Ba2ZrPbO6 (space group Fm-3m); PBE; formation energy: -2.50 eV per atom
Sc3La (space group Fm-3m); PET-MAD-S 1.6 (machine-learned potential); formation energy: 0.11 eV per atom
wurtzite GaN (space group P63mc), at 16 GPa; HSE06@PBE; calculated smallest direct gap: 3.805 eV; vs expt.: GaN (wurtzite, P63mc) at ambient pressure: band gap 3.4 eV (at Γ)
rhombohedral ordered AlAs$_{0.75}$Sb$_{0.25}$ (space group R3m), -2% biaxial strain in the (0001) plane; GFN1-xTB (tight binding); volume: 22.0 Å³ per atom
orthorhombic NiPtFe$_{2}$ (space group Pmm2); PBEsol; density of states within about 0.2 eV of the Fermi level: 0.869 states/eV per atom; mean Fermi velocity: 3.012 10⁵ m/s; spin polarisation near the Fermi level: -52.82 %; largest spin moment on one atom: 2.711 μB
CoRh (space group P21/m), on the lattice of CoFe; PBE; calculated band gap: 0.00 eV
MnTe (space group I-4m2); RPBE; largest spin moment on one atom: 3.991 μB; vs expt.: MnTe (NiAs type, P63/mmc): ordered moment 5 μB (for Mn)
Zn$_{2}$NBr, 2D slab, +1% biaxial strain in its plane; LDA; lowest optical phonon at the zone centre (negative if imaginary): 74.27 cm⁻¹